First-principles data

We ran r²SCAN on Nb$_{3}$Cr$_{2}$Ru (space group P4/mmm) (remark: metallic, and in good metals electrons carry most of the heat) and found that its ratio of bulk modulus to shear modulus is 3.31 and its minimum phonon thermal conductivity is 1.0 W m-1 K-1.

We ran r2SCAN+U on Ca2CoRuO6 (space group P-1) and found that its ratio of bulk modulus to shear modulus is 2.44, its longitudinal sound velocity is 7.29 km/s, its shear wave velocity is 3.75 km/s, its mean sound speed is 4.20 km/s, its Debye temperature is 558 K and its minimum phonon thermal conductivity is 1.6 W m-1 K-1.

We ran r²SCAN on BaPd$_{4}$SbAs$_{2}$ (space group P4/mmm) and found that its ratio of bulk modulus to shear modulus is 3.93.

We ran r²SCAN on MnNi$_{3}$Al$_{2}$ (space group P-3m1) and found that its ratio of bulk modulus to shear modulus is 3.24, its shear wave velocity is 2.79 km/s, its mean sound speed is 3.14 km/s and its Debye temperature is 410 K.